Calculated properties

At the r²SCAN level, interstitial H (charge -1) in low-density a-InGaZnO4 (ρ = 5.53 g/cm³) (remark: not checked against measurements; a learned potential made the glass; without the cell's charged background, about 0.2 eV higher per unit of positive charge; with the core hole its sign may differ; some sites include a lasting rearrangement of the glass; most sites probably have a lower form) shows an initial-state O 1s core-level shift (CLS) in binding energy versus the same atoms in the pristine host, averaged first over O within a 4 Å radius of the defect and then over 31 defect sites of -0.16 eV, an initial-state chemical shift of the O 1s binding energy (average for neighbouring O atoms up to 4 Å from the defect, relative to their own defect-free values, lower end of the range over 31 sites) of -0.27 eV and an initial-state O 1s core-level shift (CLS) in binding energy, averaged over O within a 4 Å radius of the defect versus the same atoms in the pristine host, highest among 31 defect sites of 0.04 eV.